PBEsol gives Y2ScAlO6 (No. 187) a lowest q = 0 optical phonon frequency ν_opt (minus sign if imaginary) of 101.7 1/cm, a ⟨ε_∞⟩ of 4.085, a static refractive index n(0) averaged over directions of 2.021 and a Δn (n_e − n_o) of -0.018.
PBEsol predicts that CaZnO2 (No. 115) ((001) biaxial strain, ε = +0.75%) has a lowest q = 0 optical phonon frequency ν_opt (minus sign if imaginary) of 179.5 1/cm.
optB88-vdW gives MoSeTe (No. 187) (+4.5% shear deformation between [11-20] and [0001]) a lowest q = 0 optical phonon frequency ν_opt (minus sign if imaginary) of 14.19 1/cm.
PET-MAD-S 1.6 (machine-learned potential) predicts that BeCd4Zn3Te8 (No. 6) has a lowest q = 0 optical phonon frequency ν_opt (minus sign if imaginary) of 23.93 1/cm.
GFN1-xTB (tight binding) predicts that a sheet of MoS2 has a lowest q = 0 optical phonon frequency ν_opt (minus sign if imaginary) of 241.9 1/cm.
PBEsol predicts that MnFeNi6 (No. 123) has a lowest q = 0 optical phonon frequency ν_opt (minus sign if imaginary) of 163.5 1/cm.
SevenNet-l3i5+D3(BJ) (machine-learned potential) predicts that Al2BiPO8 (No. 16) has a lowest q = 0 optical phonon frequency ν_opt (minus sign if imaginary) of -102.0 1/cm.
PBEsol predicts that ScPb2TaO6 (Pmm2) (-0.5% biaxial strain in the (001) plane) has a lowest q = 0 optical phonon frequency ν_opt (minus sign if imaginary) of -69.76 1/cm, a ⟨ε_∞⟩ of 6.402 and a static refractive index n(0) averaged over directions of 2.530. Measurements on unstrained ScPb2TaO6 (perovskite) find a refractive index of 2.443 (single crystal, at 700 nm, prism critical angle).
LDA predicts that SnGeBi2Te5 (No. 160) has a lowest q = 0 optical phonon frequency ν_opt (minus sign if imaginary) of 26.95 1/cm.
PET-OMat-S (machine-learned potential) predicts that Hg5S2Se2Te (No. 160) has a lowest q = 0 optical phonon frequency ν_opt (minus sign if imaginary) of 17.83 1/cm.
PBEsol predicts that Ba2Ag2PBi (No. 187) has a lowest q = 0 optical phonon frequency ν_opt (minus sign if imaginary) of 30.54 1/cm.
MACE-MPA-0 (machine-learned potential) predicts that Rh3Si2 (No. 164) has a lowest q = 0 optical phonon frequency ν_opt (minus sign if imaginary) of 171.7 1/cm.
PBE gives Ga2Ge2O7 (Fd-3m) a lowest q = 0 optical phonon frequency ν_opt (minus sign if imaginary) of -109.1 1/cm and a Δn (n_e − n_o) of 0.000.
PBEsol gives GaAlNP (No. 156) ((10-10) biaxial strain, ε = -3%) a lowest q = 0 optical phonon frequency ν_opt (minus sign if imaginary) of 103.3 1/cm.
PBE gives Ru4Ge3C (No. 146) ([0001] axis strained uniaxially by +1.5%) a lowest q = 0 optical phonon frequency ν_opt (minus sign if imaginary) of 114.3 1/cm.
PBEsol gives wurtzite SnC a lowest q = 0 optical phonon frequency ν_opt (minus sign if imaginary) of 97.32 1/cm.
PET-MAD-S 1.6 (machine-learned potential) predicts that TiSi2C3 (No. 186) has a lowest q = 0 optical phonon frequency ν_opt (minus sign if imaginary) of 91.07 1/cm.
EAM (force field) gives TiMo (No. 65) (+3.6% shear deformation between [100] and [010]) (remark: doubtful: it relaxed to a cell whose proportions differ from the given one's by over 8%) a lowest q = 0 optical phonon frequency ν_opt (minus sign if imaginary) of 114.6 1/cm.
PBEsol predicts that Al3GaO6 (R3) (at 12 GPa) has a lowest q = 0 optical phonon frequency ν_opt (minus sign if imaginary) of 229.7 1/cm, a ⟨ε_∞⟩ of 3.448, a static refractive index n(0) averaged over directions of 1.857 and a Δn (n_e − n_o) of -0.019.
LDA predicts that NbMo (No. 65) ((001) biaxial strain, ε = -1%) has a lowest q = 0 optical phonon frequency ν_opt (minus sign if imaginary) of 193.4 1/cm.
LDA gives CdZnSe2 (No. 156) a lowest q = 0 optical phonon frequency ν_opt (minus sign if imaginary) of 34.91 1/cm.
PET-OMAD-S+D3(BJ) (machine-learned potential) predicts that ScBi2SbSe6 (No. 160) has a lowest q = 0 optical phonon frequency ν_opt (minus sign if imaginary) of 25.75 1/cm.
PBE predicts that RuNiAl2 (No. 225) has a lowest q = 0 optical phonon frequency ν_opt (minus sign if imaginary) of 201.0 1/cm.
SevenNet-l3i5 (machine-learned potential) gives LuTeF (No. 166) a lowest q = 0 optical phonon frequency ν_opt (minus sign if imaginary) of 29.22 1/cm.